Task: estimate the r²SCAN+rVV10 result for Sc<sub>6</sub>SiS<sub>4</sub> [Cmcm, #63].
Answer: ρ<sub>calc</sub> 3.48 g/cm³, signed distance to the hull of all other phases (positive above) 19 meV per atom, atomisation energy per atom 5.61 eV/atom and Fermi-level density of states 0.56 per eV per atom

Task: estimate the r2SCAN meta-GGA result for Al<sub>20</sub>Cr<sub>2</sub>Ce [Fd-3m, #227].
Answer: RMS Fermi velocity v<sub>F</sub>,rms 3.11 10⁵ m/s, plasma frequency along the a axis 2.70 eV, ħω_p,b 2.70 eV and plasma frequency ω<sub>p</sub> along c 2.70 eV